| Formula | Symmetry | Method | Volume [Å³ per atom] |
|---|---|---|---|
| Ti₅V₃C₂N₂ | Cm | GGA-PBEsol | 11.7 |
| Ga₄As₃Bi | P4̄3m | HSEsol | 24.2 |
| CoTeBr | R3m | rVV10 | 24.0 |
| Ta₂Ir₅RuSi₄ | I4/mmm | r²SCAN | 13.8 |
| Na2AlF5 | C2/m | r²SCAN | 12.0 |
| Pd₈NiPt₃ | P1 | GGA-PBEsol | 14.4 |
| Zr₃SnO₈ | I4̄2m | GGA-PBEsol | 11.2 |
| Bi₂AsS | R3̄m | r²SCAN | 26.2 |
| K2NiF4-type Sr₂HfO₄ | - | HSE | 15.1 |
| Mg2Ga2S5 | P-3m1 | HSE06+D3 | 20.0 |
| Zr₅GeN₈ | I4̄ | TM | 11.0 |
| Sc₂As | P4/nmm | r2SCAN+D3(BJ)-ATM | 19.5 |
| ordered SnTe₀.₇₅Se₀.₂₅ | Pm3̄m | r²SCAN | 31.1 |
| CaY₂Zn₂ | P4/mbm | r²SCAN | 26.1 |
| Na₂TeF₆ | P312 | SevenNet-l3i5 (machine-learned potential) | 15.9 |
| NbWMo₃ | I4mm | GGA-PBEsol | 15.8 |